Simulation summary

PBEsol predicts that Cd3 S3 Se2 Zn2 (Imm2) has a heat of formation of -0.66 eV/atom.
HSE06 predicts that Li1 O3 Ru1 (C2/m) has a heat of formation of -1.12 eV/atom.
HSE06 gives Ca1 Eu1 Fe4 Si4 (Cmmm) (remark: doubtful) a heat of formation of -0.30 eV/atom.
r²SCAN+SOC gives Au6Zn8Ga (R-3) a heat of formation of -0.22 eV/atom.
rVV10 gives S4 Se4 Sn3 Ta1 (Pm) a heat of formation of -0.53 eV/atom.
AM05 predicts that Ba2SiSe3S2 (Cm) (remark: doubtful: it includes the strain energy of another functional's geometry) has a heat of formation of -1.24 eV/atom.
TM gives Br3 I1 O3 W2 (Cm) (remark: doubtful: it includes the strain energy of another functional's geometry) a heat of formation of -1.29 eV/atom.
HSE06 predicts that Ca1 Ge1 Pt1 (P2_13) has a heat of formation of -0.93 eV/atom.
MACE-MPA-0 (machine-learned potential) gives Cd4 O5 Zn1 (R3m) a heat of formation of -1.19 eV/atom.
PET-OMat-S (machine-learned potential) predicts that Ag1 Al4 Au2 Pt1 (P2_1) has a heat of formation of -0.46 eV/atom.
r²SCAN predicts that Cd3Hg2STe4 (R3m) has a heat of formation of -0.43 eV/atom.
PET-OMAD-S (machine-learned potential) gives Ga5 P2 Sb3 (R3m) a heat of formation of -0.17 eV/atom.